DFT results

When tetragonal titanium aluminide (110)/cubic gallium arsenide (100) is calculated with r²SCAN+rVV10 with HSE06 band edges (remark: this method failed a lab check: a barrier's change between two metals on one substrate), the Schottky barrier Φ_n is 1.15 eV and the Schottky barrier Φ_p is 0.16 eV.

We ran r²SCAN with HSE06 band edges on NiZn on Si(111) (remark: this method failed its lab check) and found that its Schottky barrier Φ_n is 0.58 eV and its Schottky barrier Φ_p is 0.54 eV.

We ran r²SCAN+rVV10 with HSE06 band edges on tantalum nitride (10-10) (P-6m2)/tetragonal barium molybdate (001) (remark: this method failed a lab check: a barrier's change between two metals on one substrate) and found that its Schottky barrier Φ_n is 0.62 eV and its Schottky barrier Φ_p is 4.90 eV.

We ran r²SCAN with HSE06 band edges on NbIr3 on a boron arsenide (110) substrate (remark: this method failed its lab check) and found that its Schottky barrier Φ_n is 1.53 eV and its Schottky barrier Φ_p is 0.24 eV.

When cubic TaIr3(110) grown on tetragonal molybdenum disilicide (001) is calculated with r²SCAN+rVV10, the work of separation is 5.08 J m-2, the smallest cross-interface atomic separation is 2.19 Å and the work function difference (TaIr3 minus MoSi2) is 0.14 eV.

We ran r²SCAN+rVV10 with HSE06 band edges on P-3m1 Ge2Sb2Te5(0001) on Fm-3m LaP(100) and found that its valence band offset E_v(Ge2Sb2Te5) − E_v(LaP) is -0.19 eV and its conduction band offset E_c(Ge2Sb2Te5) − E_c(LaP) is 0.07 eV.

When cubic Cu3Au(100) grown on tetragonal barium orthostannate (001) is calculated with r²SCAN+rVV10, the smallest cross-interface atomic separation is 1.87 Å and the dipole potential step across the interface is 3.22 eV.

When hexagonal chromium aluminum carbide (10-10) grown on orthorhombic barium magnesium fluoride (010) is calculated with r²SCAN+rVV10 (remark: this method failed a lab check: work of separation), the work of separation is 0.59 J m-2.

We ran r²SCAN with HSE06 band edges on MoIr on Cd2SeTe(110) (remark: this method failed its lab check) and found that its Schottky barrier Φ_n is -0.32 eV and its Schottky barrier Φ_p is 1.42 eV.

When AgMg(110) on NbB(111) (CrB structure) is calculated with r²SCAN+rVV10, the work of separation is 2.68 J m-2, the work of adhesion W_ad (at most 2γ_metal) is 2.18 J m-2, the equilibrium wetting angle θ_eq is 0 ° and the film–substrate separation is 2.07 Å.

When crystalline W3V in contact with a-ZrO2 is calculated with r²SCAN (remark: a learned potential made the glass), the electrode work function (WF) after interface cleavage is 4.835 eV and the ideal work of separation with unrelaxed surfaces is 3.023 J m-2.

When a film of aluminum(001) on PtCoO2(01−12) (delafossite structure) is calculated with r²SCAN+rVV10, the film–substrate separation is 1.50 Å.